Simulation summary

| Crystal | Case | Functional | Remark | ΔEB(Al 2p) relative to the perfect crystal [eV] |
|---|---|---|---|---|
| alpha-Al2O3 | nearest-neighbor O_i–C_Al pair, charge -1, atom: Al with 6 O at 1.82 to 2.20 Å, 3.2 Å from the defect | PBEsol ΔSCF on r²SCAN geometries | such values missed their lab check, which had only other elements | 0.10 |